Simulation summary

Calculations on the band of the antisymmetric Hf-Cl stretch of Cl bonded to Hf (mixed with the torsion of OH bonded to Si; one mode per cell) at the reacting site before the step O-HfCl3* + N2H4 → O-HfCl2(NHNH2)* + HCl (earlier: HfCl4 binds at O-H and loses Cl as HCl) on α-cristobalite SiO2(101) with 4.9 single silanols per nm² (1.6 nm² cell) with rev-vdW-DF2 (remark: not checked against measurements; less sure, as it couples to atoms that were held) yield an IR intensity per cell with the field normal to the surface of 3.6 km/mol.
Calculations on the band of the Si-C stretch of CH2 bonded to C and Si (mixed with the skeletal bend at Si bonded to C, two Cl and Si; one mode per cell) at the reacting site after the step Si-H* + Si(nPr)Cl3 → Si-Si(nPr)Cl2* + HCl on hydrogen-terminated silicon (100)-(2×1) with one hydrogen atom at each end of every dimer (1.2 nm² cell) with rev-vdW-DF2 (remark: not checked against measurements; the product may have lower forms) yield an IR intensity per cell with the field normal to the surface of 6.9 km/mol.